Computed values

When Sc2PI3 in No. 123 is calculated with MACE-MPA-0 (machine-learned potential), the volume is 30.4 Å³/atom. We ran LDA on SrNbO2Se in No. 123 (pressurized to 5 GPa) and found that its density of states within about 0.2 eV of the Fermi level is 0.283 states/eV per atom. We ran PBE on an ultrathin sheet of HfZr2S6 (uniaxial strain of +3% in the sheet plane, transverse to the shortest primitive vector, no Poisson relaxation) and found that its ionization potential is 6.36 eV. When InAlP2 in R3m (-2% biaxial strain in the (0001) plane) is calculated with PBE, the electron effective mass is 0.37 m_e.